Computed values

| Compound | Symmetry | Theory | Remark | Energy of mixing from SnSi5Ge6 and SnSi5C6 in the Pm structure [meV/atom] |
|---|---|---|---|---|
| C<sub>3</sub>Ge<sub>3</sub>Si<sub>5</sub>Sn | Pm | GGA-PBE | doubtful: it includes the strain energy of another functional's geometry | 273.3 |